| Formula | Space group | Case | Theory | Remark | on-site magnetic moment of P in the 0 charge state, integrated over the PAW sphere [μB] |
|---|---|---|---|---|---|
| zinc-blende ZnS | F-43m | interstitial P | r2SCAN | the spin is unsure; a lower state may be missing | 0.23 |